According to r2SCAN, the (010) surface of TiCo (Pnma) (12.2 Å film) has a surface energy of 2.48 J/m2. According to r2SCAN, I on the Te site (ITe) (site 3 of 4) in ordered Mg₀.₃₇₅Zn₀.₆₂₅Se₀.₅Te₀.₅ (Pm) (substitution level 1/8) has a substitution energy of 1.29 eV. At the HSE06 level, Fe₃IrSi₄ (R3) shows a density of states within about 0.4 eV of the Fermi level of 0.197 states/eV per atom, a spin polarisation near the Fermi level of 9.95 % and a largest spin moment on one atom of 2.067 μB. According to LDA+U+SOC, PrTlMo2O8 (P4/nnc) (remark: doubtful: the cells may be in different spin or electronic states, so their differences needn't come from the stated change) has a largest orbital moment on one atom, in size of 1.340 μB. At the EAM (force field) level, TaFe₂Pt (I-4m2) (remark: without LO-TO splitting) shows a top optical phonon of 226 cm-1. At the r2SCAN level, a neutral W monovacancy (v_W) in VW₂B₂ (P4/mbm) (cell size N_atoms = 30) shows a density of states within about 0.4 eV of the Fermi level of 0.388 states/eV per atom. According to mBEEF, Au substituting for Bi (5-fold site) in BaAg2Bi2 (Cmme) (1 in 12) (remark: doubtful) has a density of states within about 0.4 eV of the Fermi level of 0.270 states/eV per atom. At the r2SCAN level, ordered Mg₀.₅Cd₀.₅S (P3m1) shows a lattice constant a of 4.094 Å and a lattice constant c of 19.87 Å. At the rev-vdW-DF2 level, a neutral P vacancy in B6N5P (Pmm2) (48-atom cell, from the pure elements) (remark: doubtful: it includes the strain energy of another functional's geometry) shows a defect formation energy of 0.62 eV. At the PBEsol level, neutral antisite Mg on the Au sublattice (MgAu) in BaMgAuZn (R3m) (32-atom cell, μi = μi(pure element)) shows a defect formation energy of 1.66 eV. At the r2SCAN level, the (100) face of Ti₈Si (I4/mmm) (film 17.2 angstroms in thickness) shows a mean distance to the nearest neighbour of 2.726 Å, a distance between the film's outermost nuclei of 15.76 Å and a shortest distance between two atoms of 2.323 Å. According to PBEsol, Ti on the Co site (TiCo) in L12-ordered CoPt₃ (substitution level 1/8) has a density of states within about 0.4 eV of the Fermi level of 1.297 states/eV per atom, a spin polarisation near the Fermi level of -41.77 %, a net spin moment of the cell of 19.1 μB and a largest spin moment on one atom of 1.986 μB. At the r2SCAN level, the (010) face of WAlO₄ (Cmmm) (film 10.0 angstroms in thickness) shows a density of states within about 0.2 eV of the Fermi level of 0.322 states/eV per atom. According to PBEsol, the (110) surface of MoRu3Al2 (P4/mmm) (8.4 Å film) has a surface energy of 2.69 J/m2. According to HSE06, C14 Laves phase ScRe₂ has a density of states within about 0.4 eV of the Fermi level of 0.494 states/eV per atom. According to r2SCAN, the (100) surface of Sc2Cu2Sn (Cmmm) (8.3 Å film) has a surface energy of 1.66 J/m2.